Computed values

Q: What does r2SCAN meta-GGA give for Y4CuZn (space group P4/mmm)?
A: The ΔHf is -0.19 eV atom⁻¹.

Task: estimate the PET-OMat-S (machine-learned potential) result for SnB2Se4 (space group I422).
Answer: ΔHf -0.18 eV atom⁻¹

Q: What does PET-OMat-S (machine-learned potential) give for NbWMo2Si8 (space group Pmmm)?
A: The ΔHf is -0.44 eV atom⁻¹.

Task: estimate the TM result for SrMgSb (space group I4/mmm).
Answer: ΔHf -0.78 eV atom⁻¹

Q: What does rVV10 give for ordered HfS0.4Se1.2Te0.4 (space group P3m1)?
A: The ΔHf is -1.25 eV atom⁻¹.

Q: What does r2SCAN-L give for InAl2SbAs2 (space group Immm) (remark: doubtful: it includes the strain energy of another functional's geometry)?
A: The ΔHf is -0.09 eV atom⁻¹.

Task: estimate the MACE-MPA-0 (machine-learned potential) result for LaAgZnGa2 (space group I-4m2).
Answer: ΔHf -0.48 eV atom⁻¹

Task: estimate the MACE-MPA-0 (machine-learned potential) result for TiMoP (space group Pmmn) (remark: doubtful: it relaxed to a cell whose proportions differ from the given one's by over 8%).
Answer: ΔHf -0.77 eV atom⁻¹

Q: What does MS2 give for Sn2Pb2CGe3 (space group Pmm2) (remark: doubtful: it includes the strain energy of another functional's geometry)?
A: The ΔHf is 0.54 eV atom⁻¹.

Task: estimate the DFT (PBEsol) result for Hf3N4 (space group R-3m).
Answer: ΔHf -1.76 eV atom⁻¹

Task: estimate the MACE-MPA-0+D3(BJ) (machine-learned potential) result for LiScAlBiO6 (space group R3).
Answer: ΔHf -2.41 eV atom⁻¹

Q: What does HSE06 hybrid DFT give for SnGe7 (space group P3m1) (remark: doubtful: it includes the strain energy of another functional's geometry)?
A: The ΔHf is 0.05 eV atom⁻¹.